Simulation summary

* AlN(0001) surface precovered with 3/4 ML OH and 1/4 ML H2O atop Al, with 6.0 HF per nm² then adsorbed, surface unit cell of 1.00 nm²: r²SCAN+rVV10 (remark: a rebuilt layer, which a real surface needn't reach; the polar slab has an unscreened field; the starting surface has a lower form) mean Bader charge (added H bonded to 1 N) 0.39 e, mean H-N bond length (added H bonded to 1 N) 1.021 Å
* Au(100) + 0.7 Cl/nm² (adsorbed on the bare surface), surface unit cell of 1.34 nm²: r²SCAN+rVV10 mean Bader charge (added Cl bonded to 2 Au) -0.43 e, mean Cl-Au bond length (added Cl bonded to 2 Au) 2.484 Å
* α-quartz SiO2(10-10) with 7.6 vicinal silanols per nm², after replacing 5.3 OH per nm² by Cl, surface unit cell of 1.31 nm²: r²SCAN+rVV10 mean Bader charge (added Cl bonded to 1 Si) -0.77 e, mean Cl-Si bond length (added Cl bonded to 1 Si) 2.028 Å